Calculated properties

At the DFT (r2SCAN) level, a nearest-neighbor Mg_Si–Kᵢ pair in α-quartz silica (lowest formation energy configuration for each q) (remark: depends on the cell's size; not checked against measurements) shows a defect relaxation volume in charge state -1 at EF = E_VBM of 55.9 Å^3, a charge-state -1 relaxation volume, Fermi level pinned to the conduction band edge of 41.0 Å^3, a formation energy shift per percent of tensile biaxial (001) strain, q = -1, at EF = EV of -272 meV/%, a rate of change of the formation energy with uniaxial-stress tensile strain along [100], q = -1, Fermi energy at the valence band edge, lowest value over orientations of -162 meV/% and a maximum strain derivative of the defect formation energy over orientations, uniaxial tension along [100], charge state -1, Fermi level at the VBM of -40 meV/%.
According to DD-PBE0 on HSE06 geometries, a nearest-neighbor S_O–Sr_Hf pair in monoclinic hafnium oxide (P2₁/c) (charge -1, spin 1/2, on the O site with 3 Hf at a mean 2.08 Å, about C1 symmetry, nucleus: O with 3 Hf at 2.09 to 2.15 Å, 2.56 Å from the atom with the most spin) (remark: this charge is never the stable one) has an isotropic ¹⁷O HFCC of -9.89 MHz, an anisotropic part b of the ¹⁷O hyperfine interaction (A∥ = a_iso + 2b) of -6.28 MHz and a local spin population from Voronoi analysis of 0.037 electrons.